Simulation summary

RPBE gives Sc at the Σ11 (332)[1-10] symmetric tilt grain boundary in bcc Mo (one solute atom per 0.93 nm²) (remark: the same calculation in r2SCAN missed its lab check) an E_seg,min (from a bulk Mo substitutional site, negative if bound) of -0.52 eV.